Relaxed structures from a DFT study of Al on Y's site next to interstitial O in Y2O3 (Ia-3)

They can include metastable forms and reference structures, such as a clean host or a free molecule. Learned potentials proposed many of the starting structures, and made any amorphous part.

A periodic cell (AlO97Y63, charge +2), relaxed in HSE06:
161
Lattice="0 -10.5872 -10.5872 10.5872 0 10.5872 -10.5872 -10.5872 0" pbc="T T T"
O -1.595 -11.841 -9.427
O -4.119 -14.267 -9.317
O -6.552 -17.036 -8.976
Y -7.901 -18.552 -7.968
Y -4.914 -15.878 -7.938
Y -2.632 -13.22 -7.941
Y -0.34 -10.573 -7.948
O -6.519 -14.712 -6.896
O -4.005 -11.718 -6.885
O 1.279 -9.384 -6.905
O -6.461 -19.56 -6.574
O -4.12 -17.491 -6.562
O -9.018 -17.021 -6.595
O -1.146 -12.14 -6.552
O -3.654 -14.601 -6.447
O -1.593 -9.199 -6.448
Y 0.053 -7.924 -5.66
Y -5.247 -13.226 -5.625
Y -2.636 -16.228 -5.284
Y -7.887 -15.502 -5.27
Y -2.633 -10.905 -5.28
Y 2.649 -10.243 -5.297
Y -5.284 -18.531 -4.954
Y -0.006 -13.232 -4.937
O -6.919 -17.163 -4.165
O -3.689 -19.914 -4.142
O -1.602 -14.608 -4.086
O 1.602 -11.846 -4.118
O -3.698 -9.306 -4.138
O 1.13 -8.951 -4.061
O -1.181 -6.857 -4.139
O -1.147 -17.481 -4.015
O -6.439 -14.267 -4.023
O -4.1 -12.183 -4.01
O -4.029 -17.048 -3.688
O -9.315 -14.723 -3.719
O 1.259 -14.719 -3.667
O -1.267 -11.745 -3.67
O 4.011 -9.433 -3.7
Y -2.642 -18.547 -2.661
Y -5.652 -15.887 -2.657
Y 5.629 -10.591 -2.653
Y -2.64 -7.948 -2.662
Y 2.641 -7.939 -2.652
Y -0.346 -5.288 -2.664
Y -0.35 -15.886 -2.627
Y -7.948 -13.224 -2.649
Y -2.638 -13.223 -2.62
Y 2.644 -13.232 -2.645
Y -4.947 -10.585 -2.643
Y 0.346 -10.586 -2.646
O -1.256 -20.003 -1.591
O 1.263 -17.034 -1.555
O -4.038 -14.74 -1.619
O -6.567 -11.746 -1.608
O 4.014 -11.743 -1.598
O -1.27 -9.429 -1.618
O 1.259 -6.458 -1.622
O -9.426 -12.183 -1.274
O -4.109 -8.984 -1.273
O 6.446 -8.989 -1.282
O 4.116 -6.901 -1.289
O -1.148 -3.693 -1.279
O -1.624 -17.174 -1.162
O -6.906 -14.613 -1.168
O 1.133 -12.224 -1.234
O 6.9 -11.856 -1.166
O 1.603 -9.328 -1.175
O -1.602 -6.565 -1.198
O 3.658 -14.597 -1.119
O -1.183 -14.324 -1.136
O -3.698 -11.865 -1.147
Y -0.005 -7.942 -0.353
Y -0.013 -18.49 -0.292
Y -5.312 -13.233 -0.348
Y 5.307 -13.228 -0.341
Y -2.748 -15.62 -0.07
Y 2.675 -16.238 -0.009
Y -7.947 -10.933 -0.005
Y 2.655 -10.928 0.003
Y -2.637 -10.263 -0.006
Y 7.945 -10.251 -0.029
Y 2.627 -5.634 -0.005
Y -2.638 -4.945 -0.007
Y 5.242 -7.961 0.311
Y -5.262 -7.941 0.34
Y 0.001 -2.643 0.345
Y 0.063 -13.245 0.367
O -6.896 -9.307 1.149
O 6.838 -6.599 1.134
O -1.584 -11.968 1.15
O 3.673 -9.325 1.164
O -3.667 -6.571 1.155
O 1.602 -4.018 1.16
O 1.575 -14.709 1.334
O -4.112 -14.292 1.259
O -6.451 -12.194 1.273
O 4.147 -12.184 1.277
O -1.15 -9.031 1.262
O 9.408 -8.967 1.279
O 1.142 -6.899 1.264
O 1.138 -17.296 1.41
O 1.289 -11.78 1.61
O -4.015 -9.449 1.596
O 6.545 -9.448 1.58
O 4.005 -6.453 1.594
O -1.268 -4.125 1.603
O 1.269 -1.142 1.612
O -1.404 -15.031 1.838
Y -5.648 -10.585 2.638
Y 7.836 -8.009 2.58
Y 2.633 -7.937 2.647
Y 0.338 -5.294 2.648
Y 5.612 -5.298 2.645
Y 2.633 -2.649 2.65
Al 1.071 -15.863 2.664
Y -2.74 -13.178 2.694
Y 2.712 -13.191 2.686
Y -0.335 -10.602 2.653
Y 4.946 -10.582 2.662
Y -2.634 -7.953 2.65
O -0.815 -15.621 2.987
O 9.171 -6.238 3.417
O -4.039 -11.736 3.698
O 1.27 -9.446 3.689
O -1.268 -6.464 3.693
O 4.009 -4.137 3.698
O 1.246 -14.39 3.937
O -1.169 -12.223 4.004
O 4.135 -8.974 4.026
O 6.466 -6.893 4.029
O 1.144 -3.688 4.034
O -1.594 -9.337 4.132
O 1.601 -6.568 4.137
O 6.854 -4.004 4.144
O 3.677 -1.261 4.135
O 3.713 -11.852 4.158
Y 0.002 -7.945 4.951
Y 5.253 -2.636 4.972
Y -2.639 -10.934 5.311
Y 2.644 -10.236 5.307
Y 2.628 -4.954 5.301
Y 7.846 -5.582 5.355
Y 0.007 -13.268 5.592
Y 5.273 -7.939 5.648
O 1.595 -11.875 6.423
O 8.974 -4.011 6.445
O 3.676 -6.56 6.472
O 1.161 -8.987 6.576
O 4.12 -3.687 6.583
O 6.452 -1.607 6.564
O -1.253 -11.759 6.882
O 4.019 -9.422 6.914
O 6.547 -6.434 6.912
Y 0.34 -10.586 7.943
Y 7.948 -2.639 7.943
Y 2.634 -7.945 7.955
Y 4.931 -5.288 7.957
O 6.556 -4.13 8.983
O 4.132 -6.896 9.332
O 1.587 -9.29 9.474

A periodic cell (AlO97Y63), relaxed in HSE06:
161
Lattice="0 -10.5872 -10.5872 10.5872 0 10.5872 -10.5872 -10.5872 0" pbc="T T T"
O -1.597 -11.867 -9.433
O -4.131 -14.28 -9.321
O -6.561 -17.05 -8.978
Y -7.936 -18.541 -7.938
Y -4.946 -15.885 -7.941
Y -2.645 -13.241 -7.941
Y -0.347 -10.593 -7.936
O -6.57 -14.733 -6.903
O -4.026 -11.764 -6.901
O 1.274 -9.44 -6.892
O -6.441 -19.598 -6.564
O -4.136 -17.493 -6.564
O -1.161 -12.201 -6.564
O -8.991 -17.161 -6.452
O -3.691 -14.619 -6.456
O -1.611 -9.318 -6.45
Y -5.296 -13.24 -5.641
Y -0.015 -7.945 -5.639
Y -2.647 -16.229 -5.29
Y -7.947 -15.541 -5.3
Y -2.652 -10.936 -5.301
Y 2.653 -10.252 -5.293
Y -5.295 -18.531 -4.944
Y 0.003 -13.231 -4.948
O -3.702 -9.291 -4.168
O -3.691 -19.898 -4.122
O -6.905 -17.156 -4.127
O -1.605 -14.606 -4.139
O 1.608 -11.853 -4.134
O -1.169 -17.484 -4.025
O -6.467 -14.277 -4.034
O -4.143 -12.184 -4.029
O 1.166 -8.973 -4.02
O -1.182 -6.881 -4.045
O -4.036 -17.038 -3.691
O -9.339 -14.722 -3.705
O 1.273 -14.709 -3.684
O -1.269 -11.74 -3.691
O 4.022 -9.428 -3.684
Y -7.966 -13.233 -2.663
Y -4.946 -10.572 -2.661
Y -2.647 -7.931 -2.666
Y -0.35 -5.304 -2.661
Y -2.66 -18.507 -2.622
Y -5.653 -15.879 -2.649
Y -0.353 -15.869 -2.642
Y -2.654 -13.232 -2.636
Y 2.649 -13.227 -2.643
Y 0.347 -10.581 -2.645
Y 5.639 -10.589 -2.639
Y 2.653 -7.936 -2.627
O -1.281 -20 -1.596
O 1.276 -17.031 -1.599
O -4.048 -14.719 -1.615
O -6.583 -11.734 -1.625
O 4.024 -11.744 -1.597
O -1.266 -9.412 -1.609
O 1.287 -6.425 -1.584
O -1.171 -14.266 -1.263
O -9.438 -12.185 -1.265
O 1.161 -12.184 -1.265
O -4.128 -8.97 -1.279
O 6.439 -8.999 -1.261
O -1.155 -3.695 -1.291
O -1.578 -17.115 -1.195
O -6.96 -14.612 -1.211
O 3.691 -14.612 -1.161
O 6.9 -11.865 -1.158
O -3.701 -11.836 -1.182
O 1.604 -9.308 -1.154
O 4.149 -6.885 -1.217
O -1.599 -6.561 -1.171
Y -5.366 -13.231 -0.404
Y -0.02 -18.51 -0.339
Y 5.293 -13.236 -0.344
Y 0.02 -7.922 -0.341
Y 2.649 -16.23 0.004
Y -2.687 -15.563 0.023
Y -7.953 -10.929 0.007
Y 2.653 -10.918 0.01
Y -2.643 -10.248 -0.006
Y 7.936 -10.238 0.011
Y 2.721 -5.627 0.047
Y -2.643 -4.95 -0.004
Y -0.006 -13.238 0.345
Y -5.289 -7.944 0.348
Y 0.005 -2.657 0.346
Y 5.357 -7.907 0.392
O 7.13 -6.764 0.969
O 1.601 -14.617 1.16
O -3.93 -13.892 1.164
O -1.591 -11.851 1.187
O -6.889 -9.327 1.164
O 3.691 -9.288 1.178
O -3.684 -6.565 1.156
O 1.622 -4.033 1.161
O 1.164 -17.493 1.275
O -4.903 -14.961 1.264
O -6.458 -12.188 1.255
O 4.131 -12.194 1.27
O -1.144 -8.964 1.268
O 9.435 -8.994 1.284
O 1.236 -6.893 1.281
O -1.262 -14.734 1.623
O 1.276 -11.74 1.608
O 6.562 -9.463 1.635
O -4.014 -9.435 1.602
O -1.257 -4.146 1.598
O 1.284 -1.188 1.621
O 4.201 -6.386 1.823
Y 0.345 -15.894 2.644
Y 2.64 -13.238 2.647
Y -5.616 -10.608 2.64
Y -0.32 -10.554 2.644
Y -2.642 -7.937 2.647
Y 7.918 -7.915 2.61
Y 2.683 -2.683 2.619
Y -2.534 -13.222 2.748
Y 4.942 -10.6 2.65
Y 2.705 -7.917 2.689
Y 0.364 -5.299 2.653
Al 5.376 -5.327 2.91
O -3.987 -11.754 3.721
O 1.289 -9.409 3.699
O 9.282 -6.454 3.694
O -1.265 -6.446 3.684
O 4.087 -4.288 3.694
O 6.214 -6.701 3.87
O 6.765 -4.106 3.923
O 1.146 -14.28 4.022
O 4.147 -9.013 4.043
O 1.195 -3.688 4.021
O -1.11 -12.148 4.058
O 3.678 -11.87 4.143
O -1.6 -9.306 4.136
O 3.711 -1.322 4.128
O 1.6 -6.559 4.157
Y 5.315 -2.674 4.925
Y 0.001 -7.934 4.958
Y 7.886 -5.609 5.225
Y -2.639 -10.906 5.32
Y 2.645 -10.243 5.303
Y 2.643 -4.959 5.316
Y 5.263 -7.915 5.616
Y 0.007 -13.226 5.652
O 8.926 -4.009 6.38
O 1.591 -11.847 6.456
O 3.676 -6.567 6.469
O 1.154 -8.981 6.576
O 4.142 -3.689 6.557
O 6.453 -1.619 6.554
O 6.554 -6.437 6.839
O -1.274 -11.744 6.918
O 4.022 -9.406 6.895
Y 4.946 -5.293 7.942
Y 7.933 -2.647 7.94
Y 0.335 -10.575 7.955
Y 2.64 -7.941 7.956
O 6.564 -4.145 8.981
O 4.142 -6.899 9.322
O 1.591 -9.31 9.446

A periodic cell (AlO97Y63, charge -2), relaxed in HSE06:
161
Lattice="0 -10.5872 -10.5872 10.5872 0 10.5872 -10.5872 -10.5872 0" pbc="T T T"
O -1.597 -11.853 -9.43
O -4.139 -14.241 -9.32
O -6.585 -17.029 -8.98
Y -7.938 -18.534 -7.939
Y -4.965 -15.867 -7.943
Y -2.63 -13.241 -7.941
Y -0.345 -10.59 -7.938
O -3.938 -11.739 -6.922
O 1.271 -9.448 -6.899
O -6.581 -14.713 -6.849
O -6.454 -19.577 -6.555
O -4.188 -17.442 -6.557
O -1.125 -12.201 -6.563
O -3.659 -14.618 -6.472
O -1.599 -9.324 -6.455
O -8.96 -17.22 -6.432
Y -5.233 -13.264 -5.598
Y 0.001 -7.95 -5.638
Y -2.649 -16.239 -5.303
Y -7.936 -15.577 -5.269
Y -2.63 -10.937 -5.292
Y 2.648 -10.245 -5.29
Y -5.286 -18.532 -4.944
Y 0.002 -13.244 -4.941
O -3.699 -9.311 -4.166
O -3.731 -19.917 -4.089
O -6.884 -17.171 -4.107
O -1.611 -14.606 -4.137
O 1.612 -11.863 -4.132
O -1.16 -17.473 -4.009
O -6.425 -14.302 -3.98
O -4.094 -12.189 -4.022
O 1.157 -8.987 -4.023
O -1.157 -6.88 -4.045
O -4.019 -17.049 -3.675
O -9.297 -14.675 -3.691
O 1.274 -14.728 -3.689
O -1.248 -11.752 -3.69
O 4.009 -9.44 -3.681
Y -2.645 -18.54 -2.652
Y -4.954 -10.578 -2.654
Y -2.659 -7.927 -2.666
Y -0.35 -5.25 -2.687
Y -5.62 -15.893 -2.619
Y -0.351 -15.886 -2.649
Y -7.919 -13.26 -2.573
Y -2.631 -13.211 -2.618
Y 2.646 -13.231 -2.642
Y 0.349 -10.583 -2.642
Y 5.636 -10.59 -2.641
Y 2.642 -7.945 -2.635
O -1.27 -9.414 -1.669
O -1.277 -20.021 -1.591
O 1.264 -17.036 -1.603
O -4.002 -14.717 -1.599
O -6.559 -11.74 -1.569
O 4.005 -11.737 -1.58
O 1.279 -6.414 -1.639
O -1.145 -14.305 -1.276
O 1.154 -12.199 -1.268
O -4.147 -8.954 -1.29
O 6.451 -8.981 -1.254
O 4.133 -6.916 -1.254
O -1.16 -3.657 -1.289
O 3.688 -14.602 -1.157
O -9.426 -12.196 -1.198
O 6.896 -11.851 -1.158
O -3.73 -11.83 -1.217
O 1.6 -9.313 -1.157
O -1.624 -6.516 -1.216
O -1.611 -17.16 -1.149
O -6.848 -14.63 -1.103
Y -0.045 -7.921 -0.363
Y 0.001 -18.525 -0.35
Y -5.261 -13.211 -0.338
Y 5.272 -13.216 -0.329
Y 2.633 -16.201 0.014
Y -2.64 -15.53 0.013
Y -7.937 -10.935 0.015
Y 2.597 -10.931 0.029
Y -2.617 -10.213 0.027
Y 7.938 -10.239 0.004
Y 2.647 -5.647 0.005
Y -2.661 -4.935 -0.021
Y -0.049 -13.213 0.347
Y -5.295 -7.93 0.34
Y 5.284 -7.951 0.365
Y -0.001 -2.65 0.358
O -1.803 -12.03 0.896
O -1.328 -8.775 1.12
O -3.738 -6.521 1.142
O 1.602 -14.57 1.202
O -6.908 -9.314 1.161
O 3.682 -9.332 1.158
O 1.153 -6.874 1.24
O 6.896 -6.567 1.159
O 1.614 -4.018 1.159
O 1.166 -17.499 1.26
O -4.143 -14.284 1.27
O -6.449 -12.191 1.284
O 4.054 -12.186 1.311
O 9.431 -8.979 1.273
O -1.275 -14.737 1.628
O 1.077 -11.627 1.59
O -4.064 -9.424 1.607
O 6.567 -9.43 1.61
O 4.011 -6.472 1.619
O -1.268 -4.144 1.581
O 1.275 -1.161 1.632
Y 0.339 -15.908 2.64
Y -2.631 -13.146 2.575
Y -5.644 -10.58 2.648
Y -2.631 -7.964 2.635
Y 2.583 -7.97 2.615
Y 0.345 -5.301 2.638
Y 5.643 -5.288 2.644
Y 4.965 -10.607 2.667
Y 7.937 -7.944 2.652
Y 2.651 -2.649 2.652
Y 2.574 -13.178 2.825
Al 0.324 -11.026 3.104
O 1.044 -9.422 3.521
O -4.036 -11.739 3.687
O 9.311 -6.479 3.683
O -1.274 -6.397 3.682
O 4.026 -4.139 3.69
O -1.119 -11.92 3.793
O 4.048 -8.995 4.01
O 6.44 -6.907 4.013
O 1.162 -3.698 4.024
O 1.116 -14.49 4.069
O 1.605 -6.579 4.116
O 6.905 -4.009 4.114
O 3.686 -1.277 4.145
O 1.393 -11.893 4.175
O 3.951 -11.84 4.211
O -1.809 -9.099 4.333
Y -0.062 -7.954 4.925
Y 5.313 -2.644 4.942
Y -2.628 -10.867 5.234
Y 2.587 -10.368 5.255
Y 7.949 -5.616 5.277
Y 2.644 -4.956 5.283
Y 0.17 -13.111 5.566
Y 5.255 -7.957 5.62
O 3.68 -6.56 6.447
O 8.99 -3.989 6.409
O 1.141 -9.006 6.524
O 4.132 -3.687 6.56
O 6.455 -1.595 6.557
O 1.709 -11.827 6.71
O -1.228 -11.716 6.818
O 4.017 -9.421 6.902
O 6.549 -6.439 6.872
Y 2.64 -7.954 7.912
Y 4.944 -5.29 7.937
Y 7.963 -2.626 7.89
Y 0.365 -10.593 7.968
O 6.555 -4.106 8.965
O 4.116 -6.885 9.312
O 1.607 -9.312 9.429

A periodic cell (AlO97Y63, charge +2), relaxed in DD-r2SCAN (26.7% exact exchange):
161
Lattice="0 -10.5661 -10.5661 10.5661 0 10.5661 -10.5661 -10.5661 0" pbc="T T T"
O -1.592 -11.818 -9.409
O -4.111 -14.239 -9.299
O -6.542 -17.001 -8.958
Y -7.889 -18.512 -7.953
Y -4.906 -15.846 -7.924
Y -2.627 -13.194 -7.926
Y -0.338 -10.552 -7.932
O -6.508 -14.683 -6.883
O -3.997 -11.695 -6.872
O 1.275 -9.363 -6.894
O -6.451 -19.52 -6.562
O -4.112 -17.457 -6.551
O -9.005 -16.983 -6.586
O -1.144 -12.117 -6.539
O -3.648 -14.573 -6.435
O -1.591 -9.181 -6.436
Y 0.052 -7.903 -5.652
Y -5.237 -13.2 -5.613
Y -2.631 -16.195 -5.275
Y -7.873 -15.475 -5.262
Y -2.627 -10.882 -5.27
Y 2.642 -10.224 -5.288
Y -5.273 -18.496 -4.947
Y -0.006 -13.206 -4.93
O -6.906 -17.13 -4.159
O -3.682 -19.876 -4.135
O -1.6 -14.58 -4.079
O 1.598 -11.823 -4.112
O -3.691 -9.287 -4.131
O 1.127 -8.933 -4.055
O -1.178 -6.843 -4.133
O -1.144 -17.447 -4.009
O -6.426 -14.239 -4.016
O -4.092 -12.159 -4.003
O -4.021 -17.015 -3.682
O -9.296 -14.695 -3.713
O 1.257 -14.69 -3.66
O -1.264 -11.722 -3.664
O 4.003 -9.415 -3.694
Y -2.636 -18.511 -2.657
Y -5.638 -15.856 -2.653
Y 5.617 -10.571 -2.65
Y -2.635 -7.931 -2.659
Y -0.344 -5.278 -2.66
Y -0.348 -15.856 -2.622
Y -7.932 -13.198 -2.646
Y -2.632 -13.197 -2.615
Y 2.638 -13.205 -2.641
Y -4.938 -10.564 -2.639
Y 0.343 -10.565 -2.642
Y 2.636 -7.925 -2.649
O -1.253 -19.963 -1.588
O 1.26 -16.999 -1.551
O -4.03 -14.711 -1.617
O -6.553 -11.723 -1.606
O 4.006 -11.72 -1.597
O -1.268 -9.411 -1.617
O 1.256 -6.445 -1.621
O -9.406 -12.159 -1.272
O -4.102 -8.965 -1.272
O 6.434 -8.971 -1.282
O 4.108 -6.888 -1.288
O -1.146 -3.685 -1.277
O -1.621 -17.141 -1.161
O -6.893 -14.584 -1.167
O 1.13 -12.201 -1.232
O 6.887 -11.832 -1.166
O 1.6 -9.31 -1.174
O -1.599 -6.552 -1.197
O 3.649 -14.567 -1.117
O -1.181 -14.297 -1.134
O -3.691 -11.842 -1.145
Y -0.005 -7.927 -0.352
Y -0.013 -18.451 -0.288
Y -5.301 -13.208 -0.347
Y 5.296 -13.201 -0.339
Y -2.741 -15.592 -0.068
Y 2.667 -16.201 -0.007
Y -7.93 -10.909 -0.006
Y 2.648 -10.906 0.001
Y -2.631 -10.245 -0.007
Y 7.93 -10.232 -0.029
Y 2.622 -5.622 -0.007
Y -2.632 -4.937 -0.008
Y -5.253 -7.925 0.336
Y 5.232 -7.947 0.307
Y 0.001 -2.638 0.341
Y 0.062 -13.224 0.367
O -1.581 -11.945 1.146
O -6.883 -9.288 1.146
O 6.825 -6.587 1.132
O 3.665 -9.307 1.161
O -3.661 -6.557 1.152
O 1.599 -4.01 1.157
O 1.569 -14.682 1.336
O -4.101 -14.265 1.254
O -6.438 -12.17 1.27
O 4.137 -12.161 1.273
O -1.147 -9.012 1.258
O 9.389 -8.949 1.277
O 1.14 -6.886 1.26
O 1.126 -17.255 1.412
O 1.286 -11.758 1.606
O -4.007 -9.431 1.593
O 6.531 -9.43 1.575
O 3.998 -6.442 1.589
O -1.265 -4.117 1.599
O 1.267 -1.14 1.608
O -1.394 -15.01 1.832
Y -5.635 -10.564 2.632
Y -0.333 -10.582 2.646
Y 7.821 -7.993 2.575
Y -2.629 -7.938 2.643
Y 2.628 -7.922 2.641
Y 0.336 -5.283 2.642
Y 5.599 -5.289 2.638
Y 2.628 -2.644 2.644
Al 1.062 -15.828 2.661
Y -2.731 -13.156 2.685
Y 2.705 -13.166 2.68
Y 4.937 -10.562 2.655
O -0.815 -15.588 2.984
O 9.158 -6.227 3.402
O -4.031 -11.715 3.688
O 1.268 -9.428 3.68
O -1.266 -6.451 3.684
O 4.002 -4.129 3.689
O 1.239 -14.365 3.926
O -1.165 -12.201 3.993
O 4.127 -8.956 4.017
O 6.455 -6.88 4.02
O 1.142 -3.68 4.025
O 3.705 -11.829 4.149
O -1.591 -9.32 4.122
O 1.599 -6.556 4.128
O 6.844 -3.999 4.131
O 3.67 -1.258 4.125
Y 0.002 -7.93 4.941
Y 5.244 -2.631 4.961
Y -2.633 -10.913 5.298
Y 2.64 -10.217 5.296
Y 7.834 -5.57 5.34
Y 2.623 -4.945 5.29
Y 0.009 -13.243 5.576
Y 5.263 -7.923 5.635
O 1.592 -11.852 6.408
O 8.957 -4.004 6.429
O 3.668 -6.547 6.459
O 6.44 -1.606 6.549
O 1.159 -8.968 6.562
O 4.112 -3.679 6.568
O -1.249 -11.736 6.866
O 4.011 -9.402 6.9
O 6.535 -6.42 6.896
Y 0.338 -10.565 7.926
Y 2.628 -7.928 7.94
Y 4.923 -5.277 7.94
Y 7.933 -2.634 7.925
O 6.543 -4.122 8.963
O 4.122 -6.881 9.314
O 1.583 -9.271 9.455

A periodic cell (AlO97Y63), relaxed in DD-r2SCAN (26.7% exact exchange):
161
Lattice="0 -10.5661 -10.5661 10.5661 0 10.5661 -10.5661 -10.5661 0" pbc="T T T"
O -1.594 -11.844 -9.415
O -4.123 -14.252 -9.303
O -6.548 -17.017 -8.96
Y -7.92 -18.505 -7.923
Y -4.938 -15.853 -7.926
Y -2.64 -13.215 -7.927
Y -0.344 -10.572 -7.921
O -6.558 -14.704 -6.891
O -4.02 -11.741 -6.888
O 1.271 -9.421 -6.879
O -6.428 -19.56 -6.552
O -4.128 -17.458 -6.552
O -1.16 -12.177 -6.551
O -8.973 -17.127 -6.44
O -3.684 -14.59 -6.444
O -1.61 -9.3 -6.437
Y -5.287 -13.215 -5.629
Y -0.015 -7.93 -5.627
Y -2.642 -16.195 -5.28
Y -7.932 -15.512 -5.29
Y -2.647 -10.913 -5.291
Y 2.648 -10.234 -5.284
Y -5.285 -18.495 -4.937
Y 0.003 -13.205 -4.941
O -3.695 -9.273 -4.162
O -3.683 -19.858 -4.114
O -6.893 -17.121 -4.119
O -1.603 -14.576 -4.131
O 1.604 -11.829 -4.126
O -1.167 -17.449 -4.017
O -6.455 -14.249 -4.026
O -4.135 -12.161 -4.021
O 1.163 -8.955 -4.012
O -1.182 -6.867 -4.04
O -4.029 -17.003 -3.684
O -9.321 -14.693 -3.698
O 1.27 -14.681 -3.677
O -1.267 -11.717 -3.684
O 4.014 -9.41 -3.677
Y -7.951 -13.206 -2.658
Y -4.94 -10.551 -2.656
Y -2.643 -7.915 -2.661
Y -0.348 -5.294 -2.657
Y -2.657 -18.469 -2.616
Y -5.641 -15.847 -2.644
Y -0.351 -15.838 -2.636
Y -2.65 -13.206 -2.631
Y 2.644 -13.201 -2.639
Y 0.344 -10.56 -2.641
Y 5.625 -10.568 -2.635
Y 2.648 -7.919 -2.622
O -1.279 -19.96 -1.593
O 1.272 -16.997 -1.597
O -4.04 -14.689 -1.611
O -6.571 -11.71 -1.623
O 4.016 -11.721 -1.595
O -1.264 -9.393 -1.607
O 1.285 -6.41 -1.581
O -1.171 -14.237 -1.26
O -9.42 -12.161 -1.263
O 1.159 -12.16 -1.263
O -4.12 -8.952 -1.278
O 6.424 -8.98 -1.258
O -1.153 -3.687 -1.29
O -1.577 -17.08 -1.191
O -6.946 -14.583 -1.208
O 3.683 -14.584 -1.16
O -3.695 -11.814 -1.178
O 6.886 -11.841 -1.157
O 1.601 -9.29 -1.152
O 4.142 -6.872 -1.215
O -1.597 -6.548 -1.17
Y -5.355 -13.206 -0.402
Y -0.022 -18.472 -0.336
Y 5.282 -13.209 -0.343
Y 0.02 -7.905 -0.339
Y 2.643 -16.197 0.003
Y -2.684 -15.532 0.024
Y -7.938 -10.906 0.007
Y 2.647 -10.894 0.009
Y -2.638 -10.23 -0.006
Y 7.919 -10.219 0.011
Y 2.72 -5.614 0.049
Y -2.638 -4.942 -0.005
Y -0.007 -13.212 0.342
Y -5.278 -7.929 0.345
Y 0.005 -2.652 0.342
Y 5.344 -7.891 0.391
O 7.113 -6.749 0.971
O 1.598 -14.588 1.156
O -3.923 -13.867 1.163
O -1.589 -11.827 1.184
O -6.875 -9.309 1.162
O 3.683 -9.269 1.174
O -3.677 -6.552 1.152
O 1.618 -4.026 1.159
O 1.162 -17.46 1.272
O -4.896 -14.931 1.26
O -6.444 -12.166 1.252
O 4.121 -12.171 1.266
O 9.414 -8.975 1.282
O -1.143 -8.945 1.264
O 1.234 -6.88 1.278
O -1.26 -14.704 1.62
O 1.273 -11.717 1.604
O -4.006 -9.417 1.599
O 6.548 -9.445 1.632
O -1.255 -4.139 1.594
O 1.281 -1.187 1.619
O 4.196 -6.37 1.82
Y 0.342 -15.864 2.637
Y 2.633 -13.212 2.641
Y -5.603 -10.589 2.634
Y 4.933 -10.58 2.645
Y -0.318 -10.533 2.638
Y -2.638 -7.921 2.641
Y 7.899 -7.901 2.609
Y 0.361 -5.288 2.647
Y 2.68 -2.681 2.614
Y -2.53 -13.197 2.74
Y 2.7 -7.9 2.684
Al 5.366 -5.315 2.9
O -3.979 -11.733 3.712
O 1.287 -9.389 3.69
O -1.263 -6.433 3.676
O 9.263 -6.442 3.684
O 4.081 -4.283 3.682
O 6.199 -6.687 3.858
O 6.746 -4.105 3.903
O 1.142 -14.252 4.013
O -1.108 -12.122 4.05
O 4.138 -8.995 4.034
O 1.193 -3.681 4.013
O 3.669 -11.847 4.134
O -1.597 -9.287 4.127
O 1.597 -6.546 4.148
O 3.703 -1.321 4.12
Y 0 -7.918 4.949
Y 5.304 -2.672 4.913
Y 7.868 -5.597 5.211
Y -2.634 -10.883 5.309
Y 2.639 -10.224 5.292
Y 2.638 -4.951 5.304
Y 0.007 -13.199 5.638
Y 5.253 -7.899 5.601
O 1.587 -11.823 6.443
O 8.905 -4.001 6.364
O 3.668 -6.554 6.455
O 4.134 -3.682 6.541
O 6.44 -1.618 6.539
O 1.152 -8.963 6.562
O 6.54 -6.424 6.823
O -1.272 -11.721 6.904
O 4.014 -9.387 6.88
Y 0.332 -10.553 7.939
Y 2.634 -7.926 7.94
Y 4.937 -5.283 7.925
Y 7.917 -2.642 7.923
O 6.551 -4.137 8.961
O 4.133 -6.886 9.303
O 1.587 -9.291 9.427
